Calculated properties

At the HSE06-D3(BJ)//r2SCAN+rVV10 level, the reaction Si2H6(g) + H* → Si2H5* + H2(g) (exchange with a surface group; the molecule's Si atom gives one of its own H atoms to the leaving group, and takes the surface's) at a surface Si atom on hydrogen-terminated Si(111) surface (1.15 nm² cell) (remark: not checked against measurements) shows an adsorption energy before reaction (negative if bound) of -0.33 eV, a reaction energy (from the separated reactants to the separated products) of -0.48 eV, a reaction energy (from the separated reactants to the adsorbed products, before desorption) of -0.53 eV and a desorption energy of the gaseous product of 0.06 eV.